First-principles data

## C2N2Te3 [Pnma], +1.2% biaxial strain parallel to (100)
HSEsol results
calculated band gap: 2.27 eV

## GaAlSb2 (gallium aluminum antimonide) [Pmm2]
DFT (LDA) results
calculated band gap: 0.42 eV

## Pd-Au-Bi compound Pd2AuBi4 [R-3m], pressure: 3 GPa
mBEEF results
calculated band gap: 0.00 eV

## In3As2Sb [P-3m1], uniaxial [0001] strain of -2.4%
hybrid DFT (HSE06) results
calculated band gap: 0.00 eV

## CoSnBiSb (cobalt tin bismuth antimonide) [Pm]
PBEsol+DMFT results
calculated band gap: 0.00 eV

## Sr3TiPbO7 (strontium titanium lead oxide) [I4mm]
DFT-PBEsol results
calculated band gap: 1.37 eV

## Pb6SiO8 [F-43m]
hybrid DFT (HSE06) results
calculated band gap: 3.20 eV

## SrPbCuO2F2 [Cmcm]
hybrid DFT (HSE06) results
calculated band gap: 0.00 eV